First-principles data

DFT (PBEsol) predicts that antipolar orthorhombic (Pbca) ZrO2 co-doped with 12.5 cat.% Al and 6.25 cat.% Mo (unstressed, disorder represented by a single Zr26Al4Mo2O64 quasirandom cell) (remark: not checked against measurements; the monoclinic phase is strongly distorted) has a total energy difference with respect to the monoclinic polymorph of 88.8 meV per formula unit.